Simulation summary

- CoPdNi4 (space group C2/m): PBEsol+DMFT largest lasting moment of a d shell in the paramagnet 1.503 μB, largest instantaneous moment of a d shell 1.840 μB, mass enhancement of the quasiparticles 2.983
- NiAs-type BaO (space group P6₃/mmc), (101̄0) face, 13.0 Å film: SevenNet-0+D3(BJ) (machine-learned potential) surface energy 0.70 J/m2
- PtNi5Sn2 (space group I4/mmm), Pb substituting for Sn, 1 in 8: r2SCAN lattice constant a 5.383 Å, lattice constant c 7.391 Å, mean distance from the doped site to its 12 nearest neighbours 2.700 Å, change in volume per atom 0.771 %
- MgNiPd3Ag4 (space group Imm2): SevenNet-l3i5 (machine-learned potential) shear modulus (Hill average) 33.31 GPa, Young's modulus (Hill average) 90.96 GPa, highest zone-centre vibration of the computed cell 232.0 cm⁻¹, energy of mixing from MgPd4Ag4 and MgNi4Ag4 in the I4/mmm structure 19.3 meV/atom, Poisson's ratio (Hill average) 0.365, longitudinal speed of sound in a polycrystal 4.077 km/s
- NbIr (space group Pmma), gallium replacing iridium (Ga_Ir) (site 1 of 2), 1 in 12: HSE06 substitution energy 0.54 eV
- Ag₇Al₃ (space group P1̄), tin replacing aluminum (Sn_Al) (next to 12 Ag), 1 in 9: HSE06 substitution energy 0.34 eV
- Sr₂OPo (space group P4/nmm): r²SCAN+D3(BJ) electron effective mass 0.34 m_e
- LiH₂SeI (space group Pmma), chlorine replacing selenium (Cl_Se), 1 in 8: HSE06 (remark: doubtful: it includes the strain energy of another functional's geometry) substitution energy 2.12 eV
- UIrAl (space group P6̄2m), (101̄0) face, 17.7 Å film: PBEsol surface energy 2.00 J/m2
- Sr₂P (space group Fd3̄m), (110) face, 11.0 Å film: PBEsol density of states within about 0.2 eV of the Fermi level 0.406 states/eV per atom
- BaGeP2 (space group I-42d), (110) surface, 15.2 Å film: HISS computed band gap 1.73 eV
- Sc3PtGa5 (space group P-62m), (10-10) surface, 11.4 Å film: HSEsol density of states within about 0.2 eV of the Fermi level 0.401 states/eV per atom
- BaNi₂SnSb (space group P4/nmm), (100) face, 6.8 Å film: r2SCAN surface energy 0.81 J/m2
- SrCaCr₂O₈ (space group I4̄m2), neutral fluorine at an interstitial site (Fᵢ), 36-atom cell, from the pure elements: PBEsol formation energy 0.19 eV
- MgSc₂MoO₆ (space group R3): BEEF-vdW largest spin moment on one atom 1.577 μB
- In3Te (space group R-3m): TM density of states within about 0.2 eV of the Fermi level 0.407 states/eV per atom, mean Fermi velocity 9.392 10⁵ m/s